Calculated properties

| formula | symmetry | case | method | result |
|---|---|---|---|---|
| purple plague (AuAl<sub>2</sub>) | Fm-3m | (100) face | DFT (r2SCAN) | surface energy γ 1.58 J/m2 |
| Sr(OH)Cl | P63mc | - | HSE06+D3 | magnetic moment per atom 0.00 Bohr magnetons per atom |
| Al2SbP | I-42d | - | DFT (r2SCAN) | lattice contribution to the thermal conductivity along a at 300 K (Boltzmann transport, r2SCAN functional) 32.07 W/mK; κ<sub>L</sub> along b at 300 K (r2SCAN, phonon BTE) 32.07 W/mK; κ<sub>L</sub> along c at 300 K (r2SCAN-BTE) 29.73 W/mK; r2SCAN BTE mean free path Λ<sub>50</sub> at 50% thermal conductivity accumulation at 300 K 594.4 nm; direction-averaged phonon thermal conductivity of the isotopically pure crystal at 300 K from the Boltzmann transport equation with r2SCAN 31.68 W/mK; r2SCAN BTE 4ph share of heat-carrying phonon scattering at T = 300 K 6.7 % |
| NaGaGe<sub>2</sub>O<sub>6</sub> | C2/c | - | hybrid DFT (HSE06) | calculated minimum vertical gap between the valence and conduction bands 5.05 eV |
| Ba<sub>4</sub>In<sub>2</sub>Te<sub>2</sub>S<sub>5</sub> | P4/mbm | - | r2SCAN+rVV10 | mean atomic volume 29.8 Å³ per atom |
| NiAs-type scandium monotelluride | P6<sub>3</sub>/mmc | - | DFT (PBEsol) | E<sub>form</sub> -1.23 eV atom⁻¹ |
| BaPd<sub>2</sub>SnAs | P2<sub>1</sub>/m | - | DFT (r2SCAN) | r2SCAN square-wire resistivity ρ (w = 8 nm, T = 300 K) 47.1 μΩ-cm |
| Mg<sub>3</sub>MnTe<sub>4</sub> (100) | P-4m2 | - | DFT (r2SCAN) | surface energy γ 0.39 J/m2 |